First-principles data

HSE06 on r2SCAN+rVV10 geometries run on perovskite SrTiO3, (111) film clamped to the lattice of SrNbO3, space group Cc (remark: not checked against measurements) finished: computed band gap = 3.71 eV
r2SCAN+rVV10 run on initially bare m-HfO2(-111) after adsorption of 6.9 HCl/nm², cell area 1.31 nm² (remark: a rebuilt layer, which a real surface needn't reach) finished: highest occupied level of the slab (relative to vacuum) = -7.99 eV, lowest unoccupied level of the slab (relative to vacuum) = -4.03 eV
HSE06 run on anatase TiO2 (space group I41/amd), interstitial Pt (remark: a lower state may be missing; an unsure finite-size correction; the carriers may be the host's own; a charge may not be stable; this method missed its lab check on levels) finished: emission width at 300 K (electron capture at charge +5) = 0.64 eV
B2GP-PLYP-D3(BJ)//ωB97X-D3(BJ) run on the gas-phase dissociative electron attachment e⁻ + Si(O)HMe → Si(O)Me + H⁻ (remark: not checked against measurements) finished: thermochemical threshold energy at 0 K = 2.99 eV
r2SCAN run on amorphous ternary oxide containing indium and gallium in a mole ratio of 2 to 1, O atom (bonded to 2 In and 1 Ga; 2.74 Å from the defect) at an O vacancy holding one H (charge +1; as H on metal; the missing O was bonded to 1 In and 2 Ga; nearest metals Ga at 2.1 Å, Ga at 2.5 Å, In at 3.1 Å, Ga at 3.2 Å and Ga at 3.6 Å) (remark: not checked against measurements; a learned potential made the glass; without the cell's charged background, about 0.2 eV higher per unit of positive charge; with the core hole its sign may differ) finished: initial-state O 1s binding-energy shift (relative to its element's mean in the defect-free film) = 0.46 eV, initial-state O 1s binding-energy shift (relative to the same atom without the defect) = 0.15 eV
RPBE run on N at the Rh(111)/bcc Ta(110) coincidence interface, one solute atom per 0.75 nm², with Ta strained -0.4% and -2.4% to fit a 6:5 surface-cell match at 19.5° rotation (remark: not checked against measurements; an idealized interface, with no sites tried inside the Ta) finished: segregation energy from an interstitial site in bulk Rh (negative if bound) (most stable site) = -3.28 eV
HSE06 run on ScAl7N8 (space group Cm), interstitial B, an ordered alloy (remark: a lower state may be missing; this method missed its lab check on levels) finished: zero phonon line (electron capture at charge +3) = 2.89 eV, relaxation energy (electron capture at charge +3) = 0.82 eV, mean phonon energy (electron capture at charge +3) = 72 meV, lower bound on the Huang Rhys factor (electron capture at charge +3) = 11.4, classical barrier to nonradiative capture (electron capture at charge +3) = 1.30 eV, emission peak if radiative (electron capture at charge +3) = 2.07 eV
HSE06 run on Ga vacancy near the interface of Al2O3 on GaN(0001), GaN side of interface 1, the Ga-face (0001) of GaN facing Al2O3, 3.4 Å in, 4 N neighbours (remark: one site in one model; the defect moves or rebonds away from this site) finished: net spin moment (charge state +2) = 1 μB, shortest distance across the vacancy, N-N (charge state +2) = 1.45 Å, largest Hirshfeld spin of one atom, on N (charge state +2) = 0.61 μB
r2SCAN+rVV10 run on amorphous SiCN:H dielectric whose H atomic fraction is 39% (represented by Si36N22C28H54), reaction Si-CH3 + CH3OH → Si-OCH3 + CH4 of one molecule with one Si-CH3 bond, one reaction site chosen for a low transition state (1.87 Å bond, attacked Si with 2 N and 2 C nearest neighbors, leaving C with 3 H and 1 Si at 109°, 110° and 114° to the bond), evaluated in the pre-reaction complex (remark: the glass is a bond-switching model) finished: distance from the attacked Si to the leaving C = 1.85 Å, distance from the attacked Si to the molecule's O = 4.54 Å, distance from the molecule's O to the transferred H = 0.99 Å, distance from the leaving C to the transferred H = 3.82 Å
PBEsol + Landauer transport run on MnP-structured NiSi(010) on both sides of 12.3 F atoms per square nanometre, stack order bottom → top, close-packed rows ∥ (remark: the same calculation in r2SCAN missed its lab check on sharp joins of pure metals; an idealized interface) finished: specific resistance = 13.3 fΩ m², mean electron reflection probability = 88.3 %, Landauer conductance per area = 0.06635 ×10¹⁵ S/m²
r2SCAN+rVV10 run on polar o-HfO2 co-doped with cation-site Y (6.25%) and anion-site F (3.12%), cell and ions relaxed to zero stress, single Hf30Y2O62F2 SQS cell finished: density = 10.160 g/cm³, effective polar phonon frequency = 307 cm-1
ωB97X-D3(BJ) run on gaseous W(CO)(NO), name: carbonyl(nitrosyl)tungsten finished: zero-point energy = 0.431 eV, lowest harmonic wavenumber = 104 cm-1, highest harmonic wavenumber = 2024 cm-1
r2SCAN+rVV10 run on a-Si4O5N2, reaction Si-N + HF → Si-F + H-N of one molecule with one Si-N bond, for one 1.62 Å Si–N bond selected for low transition-state energy, attacked Si coordinated by 3 N and 1 O, leaving N by 2 Si, Si–N–Si angle 142° (remark: this method missed its lab check on reaction energies; a learned potential made the glass; the attacked bond doesn't fully break) finished: free energy of reaction (each gas at 1 bar, 25 °C) = -1.52 eV, free energy of reaction (each gas at 1 bar, 400 °C) = -0.92 eV, free energy of reaction (each gas at 1 bar, 900 °C) = -0.14 eV
ωB97M-V//ωB97X-D3(BJ) run on cleavage of the PbBr–Br bond in gas-phase PbBr2 (remark: not checked against measurements) finished: bond dissociation energy at 0 K = 2.78 eV
r2SCAN-D4//ωB97X-D3(BJ) run on gas-phase dissociative ionization e⁻ + Ru(C2Me2)(CO)4 → Ru(CO)4 + MeC≡CMe⁺ + 2 e⁻, C2Me2: 2-butyne (remark: not checked against measurements) finished: thermochemical threshold energy at 0 K = 10.11 eV
r2SCAN+rVV10 run on aluminum adatom on copper (100) (remark: this method missed its lab check on barriers) finished: hopping diffusion barrier in the easiest direction = 0.562 eV, barrier for exchange with a surface atom = 0.797 eV